## LaHgMo2O8 (P-1)
DFT-r2SCAN results
calculated density: 4.95 g/cm^3
energy above the convex hull of competing phases: 12 meV/atom
energy of cohesion: 5.53 eV/atom

## MgGa2Te2Se2 (P1)
DFT-r2SCAN results
net magnetic moment μ: 0.00 μB per atom

## LiZn2BO4 (Pc)
r2SCAN, averaged at 300 K results
direction-averaged hole mass: 3.14 m₀

## MgBeIn2Te5 (P3m1)
DFT-r2SCAN results
r2SCAN electronic dielectric constant: 8.93